Ta$_2$PtAl$_3$ in P6$_3$/mmc, in the unit cell of Ta$_2$NiAl$_3$ | r2SCAN+rVV10 | density of states within about 0.4 eV of the Fermi level: 0.326 states/eV per atom
V$_4$NiPd in P2/m | DFT-r2SCAN | density of states within about 0.4 eV of the Fermi level: 1.014 states/eV per atom | highest zone-centre vibration of the computed cell: 312.1 cm⁻¹ | energy of mixing from V2Pd and V2Ni in the Fmmm structure: 4.259 meV/atom